{"formula": "Mg(BF4)3", "sg": "P63/m", "xc": "r2SCAN+rVV10", "logarithmic volume derivative of the magnetic moment": 0.02, "bulk modulus under hydrostatic loading [GPa]": 20.9}
{"formula": "cubic YbGa", "sg": "#221", "xc": "r2SCAN meta-GGA", "CIE 1976 lightness": 78, "a* value": -1, "colour coordinate b*": -7, "C* value in CIELAB color space": 7}
{"formula": "tetragonal NbCuSi", "sg": "#139", "xc": "r2SCAN meta-GGA", "V_zz at the Nb nucleus [×10²¹ V/m²]": -1.82, "niobium electric field gradient (EFG) asymmetry parameter": 0.00, "abs(C_Q) for Nb [MHz]": 14.1, "maximum niobium nuclear quadrupole resonance (NQR) frequency [MHz]": 2.34, "V_zz at the Cu nucleus [×10²¹ V/m²]": -3.29, "copper electric field gradient (EFG) asymmetry parameter": 0.37}
{"formula": "YZrPd2", "sg": "P4/mmm", "xc": "r2SCAN meta-GGA", "real part ε_1 of the complex permittivity for 633 nm light": -5.2, "imaginary part of the dielectric function at 633 nm": 13}
{"formula": "Zr4FePt", "sg": "I422", "xc": "r2SCAN meta-GGA", "N(E_F) [per eV per atom]": 0.99}
{"formula": "monoclinic Ti₄Ir₂Pd₃", "sg": "#12", "xc": "r2SCAN meta-GGA", "calculated bandgap [eV]": 0.0}
{"formula": "orthorhombic La₂PdGe₃", "sg": "#44", "xc": "r2SCAN meta-GGA", "reflectance at 450 nm [%]": 44, "reflectance at 550 nm [%]": 48, "reflectance at 633 nm [%]": 46, "reflectance at 650 nm [%]": 46}
{"formula": "tetragonal Ru₂TaSn", "sg": "#139", "xc": "r2SCAN meta-GGA", "V_zz at the Ru nucleus [×10²¹ V/m²]": 1.29, "ruthenium electric field gradient (EFG) asymmetry parameter": 0.00, "abs(C_Q) for Ru [MHz]": 14.4, "maximum ruthenium nuclear quadrupole resonance (NQR) frequency [MHz]": 4.32, "V_zz at the Ta nucleus [×10²¹ V/m²]": -2.80, "tantalum electric field gradient (EFG) asymmetry parameter": 0.00}
{"formula": "tetragonal Hf₂TiAu", "sg": "#123", "xc": "r2SCAN meta-GGA", "N(E_F) [per eV per atom]": 0.87}
{"formula": "monoclinic ZnFeSiO₄·H₂O", "sg": "#9", "xc": "r2SCAN+U shifted to the HSE06 gap", "direct absorption edge (α = 1 μm⁻¹) [eV]": 4.13, "calculated onset–gap separation (E_onset − E_gap) [eV]": 1.16, "direct absorption edge (α = 10 μm⁻¹) [eV]": 5.74, "direct contribution to the absorption coefficient at 589 nm [per μm]": 0.00, "η_max of an ideal 0.5 μm thick solar cell (direct transitions only) [%]": 0.2}
{"formula": "monoclinic La₃Rh₂Ga₄", "sg": "#12", "xc": "r2SCAN meta-GGA", "400–700 nm absorption cross section per volume of a sphere in water in the small-particle limit [μm²/μm³]": 18, "700–1350 nm absorption cross section per volume of a sphere in water in the small-particle limit [μm²/μm³]": 5.0}
{"formula": "orthorhombic Ni₄GaB", "sg": "#71", "xc": "r2SCAN meta-GGA", "nickel 3d occupation number per atom": 8.8, "band center ε_3d − E_F of occupied Ni states [eV]": -2.07, "gallium 4s occupation number per atom": 1.3, "band center ε_4s − E_F of occupied Ga states [eV]": -7.62, "gallium 4p occupation number per atom": 2.6, "band center ε_4p − E_F of occupied Ga states [eV]": -3.97}